Calculated properties

At the HSE level, a Rh dopant on a Hf site in monoclinic hafnium(IV) oxide (P21/c) (remark: less sure for a partly filled d or f shell; a charge may not be stable; an unsure finite-size correction; the host's gap may be too narrow) shows a transition level (3−/5−) above Ev of 5.57 eV and a transition level (3−/5−) below Ec of 0.16 eV. At the HSE level, a Co dopant on a Ti site in anatase (titanium(IV) oxide) (net magnetization 1 μB (q = 0), 2 μB (q = -1), metastable geometry for q = -1) (remark: the same atoms are lower as another defect; a lower electronic state was found) shows an acceptor level (0/−) above Ev of 1.38 eV and an acceptor level (0/−) below Ec of 2.29 eV. At the HISS level, Rh on Ga's site in beta-Ga2O3 (C2/m) (on the Ga site with 6 O neighbours at a mean 2.00 Å, net spin 1 μB at charge +1 and 0 μB at charge 0) (remark: this method missed its lab check) shows a donor level (+/0) above Ev of 1.85 eV and a donor level (+/0) below Ec of 3.54 eV. At the r²SCAN level, substitutional S in diamond-cubic germanium (lowest formation energy configuration for each q) (remark: one charge would lose its carrier to a band) shows a double donor level (2+/+) above Ev of -0.03 eV, a linear pressure coefficient of ε(+2/+1) − E_VBM of 8 meV/GPa and a pressure derivative of the (+2/+1) level depth below the conduction-band minimum of 38 meV/GPa. Experimentally, Ge (Fd-3m) has a defect level below the conduction band of 590 meV (for S, double donor, singly ionised state D+ (+/++), substitutional). At the HSE06 on r2SCAN geometries level, a single Pt atom inserted into an amorphous SiCN:H network with 39 at.% H (average of the lowest-energy sites of the cells) (remark: not checked against measurements; the glass is a bond-switching model) shows a transition level (2+/0) above Ev of 0.97 eV and an acceptor level (0/−) above Ev of 3.68 eV. According to HSE, a vacancy of Mg in MgO (Fm-3m) (net spin 4 μB at charge +2 and 3 μB at charge +1) (remark: the spin is unsure) has a double donor level (2+/+) above Ev of 0.04 eV and a double donor level (2+/+) below Ec of 6.50 eV. According to DD-r2SCAN, an Al dopant on a Si site next to a P dopant on a Si site in zircon-type ZrSiO4 (lowest formation energy configuration for each q) (remark: not checked against measurements) has a donor level (+/0) above Ev of 1.11 eV, a linear pressure coefficient of ε(+1/0) − E_VBM of -5 meV/GPa and a pressure derivative of the (+1/0) level depth below the conduction-band minimum of 32 meV/GPa. At the DD-r2SCAN level, a C dopant on an Al site next to a Zn dopant on an Al site in alpha-aluminum(III) oxide (lowest formation energy configuration for each q) (remark: its two charges lie on unlike sites or axes; not checked against measurements) shows a donor level (+/0) above Ev of 2.14 eV, a linear pressure coefficient of ε(+1/0) − E_VBM of -7 meV/GPa and a pressure derivative of the (+1/0) level depth below the conduction-band minimum of 58 meV/GPa. At the DD-r2SCAN level, a C-on-Si antisite next to a Si monovacancy in 4H-carborundum (P63mc) (hk configuration on the Si sublattice, M = 2 μB (q = 0) and 3 μB (q = -1), metastable geometry in the 0 charge state) (remark: may be a broken-symmetry spin state; the spin is unsure) shows an acceptor level (0/−) above Ev of 1.51 eV and an acceptor level (0/−) below Ec of 1.99 eV. At the DD-r2SCAN level, a C dopant on an O site next to an Y dopant on a Zr site in monoclinic zirconium(IV) oxide (lowest formation energy configuration for each q) (remark: not checked against measurements) shows a transition level (2+/0) above Ev of 3.55 eV, a linear pressure coefficient of ε(+2/0) − E_VBM of 26 meV/GPa and a pressure derivative of the (+2/0) level depth below the conduction-band minimum of -24 meV/GPa. At the r2SCAN with HSE06 band edges level, a Ba dopant on a Zr site in hafnium zirconate (HfZrO4) (P-1) (ordered alloy) (remark: the host's gap may be too narrow; the carriers probably lie mostly on the host's atoms) shows a transition level (4+/0) above Ev of 0.76 eV and a transition level (4+/0) below Ec of 4.62 eV. At the r2SCAN with HSE06 band edges level, a N interstitial in B-ditantalum pentoxide (remark: a lower state may be missing; an unsure finite-size correction; the host's gap is unsure) shows a transition level (5+/3+) above Ev of 1.34 eV and a transition level (5+/3+) below Ec of 3.40 eV. According to DD-RSH-CAM, B on S's site in 1T-HfS2 (P-3m1) (remark: not converged with the cell's size; an unsure finite-size correction) has a transition level (5+/3+) above Ev of 1.01 eV and a transition level (5+/3+) below Ec of 1.06 eV. According to G₀W₀@r2SCAN + r2SCAN relaxation energies, a Ti dopant on an In site in Al3InAs4 (P-43m) (ordered alloy) (remark: less sure for a partly filled d or f shell; not converged with the cell's size; not checked against measurements) has a donor level (+/0) above Ev of 1.13 eV. According to r2SCAN with HSE06 band edges + a polaron self-interaction correction, Cu on Al's site in GaAl3P4 (P-43m) (an ordered alloy) (remark: less sure for a partly filled d or f shell; this method missed its lab check) has a double acceptor level (−/2−) above Ev of 1.41 eV and a double acceptor level (−/2−) below Ec of 0.90 eV. According to HSE, a Ca dopant on a Ga site next to a N monovacancy in α-gallium mononitride (lowest formation energy configuration for each q) (remark: not checked against measurements) has a double donor level (2+/+) above Ev of 0.83 eV, a linear pressure coefficient of ε(+2/+1) − E_VBM of -23 meV/GPa and a pressure derivative of the (+2/+1) level depth below the conduction-band minimum of 61 meV/GPa. At the r2SCAN+rVV10 level, P on N's site beside a vacancy of N in free-standing monolayer h-BN (remark: such values missed their lab check) shows a donor level (+/0) above Ev of 1.17 eV, an absolute (+1/0) transition level (vacuum level = 0) of -4.88 eV, an acceptor level (0/−) above Ev of 3.48 eV and an absolute (0/-1) transition level (vacuum level = 0) of -2.56 eV. At the HSE level, a P dopant on a Si site next to a P dopant on a Si site in β-trisilicon tetranitride (net magnetization 1 μB (q = +1), 0 μB (q = 0), metastable geometry for q = +1) (remark: it has rearranged away from the named sites; one charge is never the lowest (negative U)) shows a donor level (+/0) above Ev of 1.70 eV and a donor level (+/0) below Ec of 4.07 eV. According to r2SCAN with HSE06 band edges, a Zr dopant on a Nb site in ferroelectric lithium metaniobate (remark: less sure for a partly filled d or f shell; the host's gap is unsure; this method missed its lab check) has a transition level (+/−) above Ev of 1.17 eV and a transition level (+/−) below Ec of 3.86 eV. According to r2SCAN+rVV10, yttrium adatom on free-standing single-layer 1T-PtSe2 (remark: such values missed their lab check) has a double donor level (2+/+) above Ev of -0.40 eV, a double donor level (2+/+) below Ec of 1.97 eV and an absolute (+2/+1) transition level (vacuum level = 0) of -6.35 eV. At the DD-RSH-CAM level, a Bi dopant on a B site in Al7BN8 (Cm) (ordered alloy) (remark: spin-orbit coupling matters here, and is left out) shows a double donor level (2+/+) above Ev of 2.08 eV, a double donor level (2+/+) below Ec of 3.81 eV, a donor level (+/0) above Ev of 2.59 eV, a donor level (+/0) below Ec of 3.30 eV, a transition level (0/2−) above Ev of 4.66 eV and a transition level (0/2−) below Ec of 1.24 eV. At the G₀W₀@r2SCAN + r2SCAN relaxation energies level, a Se dopant on an O site in hafnium(IV) silicate (HfSiO4) (I41/amd) (remark: the host's gap may be too narrow; not converged with the cell's size; not checked against measurements) shows a donor level (+/0) above Ev of 2.53 eV. According to r2SCAN+rVV10 with HSE06 band edges, a N interstitial in CdMg3Te4 (P-43m) (ordered alloy) (remark: a lower state may be missing; spin-orbit coupling matters here, and is left out; a charge may not be stable; an unsure finite-size correction; the host's gap may be too narrow) has a transition level (−/3−) above Ev of 2.65 eV and a transition level (−/3−) below Ec of 0.11 eV. At the HISS level, Be on Al's site next to a vacancy of N in wurtzite AlN (P63mc) (net spin 0 μB at charge +2 and 1 μB at charge +1) (remark: this method missed its lab check) shows a double donor level (2+/+) above Ev of 2.10 eV and a double donor level (2+/+) below Ec of 4.52 eV.